We ran GGA-PBEsol on interstitial B at the Σ5 (210)[001] symmetric tilt grain boundary in CsCl-type NiAl (areal density of 1 B per 0.37 nm² of interface, extension normal to the interface at 0 K, in-plane cell vectors frozen, 88-site bicrystal, minimum width 5.7 Å, interfaces 14 Å apart, strain relative to the B-free bicrystal length, tensile stress positive) and found that its normal stress (at 0% strain) is -1.9 GPa, its normal stress (at 3% strain) is 5.0 GPa, its normal stress (at 6% strain) is 10.2 GPa, its normal stress (at 9% strain) is 14.8 GPa, its normal stress (at 12% strain) is 18.5 GPa and its normal stress (at 15% strain) is 20.2 GPa.